First-principles data

- CaIn6Sn in Fm-3m: r2SCAN, for the best-conducting or the mean polarisation lowest plasmon energy (best-conducting or mean polarization) 11.59 eV
- Li-Cd-In compound LiCdIn in P-6m2: r2SCAN, for the best-conducting or the mean polarisation lowest plasmon energy (best-conducting or mean polarization) 9.64 eV
- BaAcTe2 (barium actinium telluride) in R-3m: r2SCAN+rVV10, for the best-conducting or the mean polarisation lowest plasmon energy (best-conducting or mean polarization) 1.59 eV
- Li-Sn compound LiSn in Pm-3m, wavelength: 800, thickness: 10: PBEsol, for the best-conducting or the mean polarisation lowest plasmon energy (best-conducting or mean polarization) 13.28 eV
- Nb-Re compound Nb3Re2 in P4/mmm: r2SCAN, for the best-conducting or the mean polarisation lowest plasmon energy (best-conducting or mean polarization) 14.88 eV
- BaMgBiAs (barium magnesium bismuth arsenide) in I4/mmm: r2SCAN+rVV10, for the best-conducting or the mean polarisation lowest plasmon energy (best-conducting or mean polarization) 1.90 eV
- HfBF in P-3m1: r2SCAN+rVV10, for the best-conducting or the mean polarisation lowest plasmon energy (best-conducting or mean polarization) 16.45 eV
- YSb4Te3 in Pm-3m, wavelength: 532, thickness: 10: PBE, for the best-conducting or the mean polarisation lowest plasmon energy (best-conducting or mean polarization) 15.96 eV
- HgNbS2 (mercury niobium sulfide) in P-6m2, wavelength: 633, thickness: 10: r2SCAN, for the best-conducting or the mean polarisation lowest plasmon energy (best-conducting or mean polarization) 1.40 eV
- Zr3AlC (zirconium aluminum carbide) in Cmcm: r2SCAN, for the best-conducting or the mean polarisation (remark: above a zero of ε1 at 1.76 eV that is too damped to count) lowest plasmon energy (best-conducting or mean polarization) 17.04 eV
- K-Cu-Hg compound KCu2Hg4 in P4/mmm: r2SCAN+rVV10, for the best-conducting or the mean polarisation lowest plasmon energy (best-conducting or mean polarization) 6.86 eV
- Nb2BeB2 (niobium beryllium boride) in Cmcm: r2SCAN, for the best-conducting or the mean polarisation lowest plasmon energy (best-conducting or mean polarization) 22.41 eV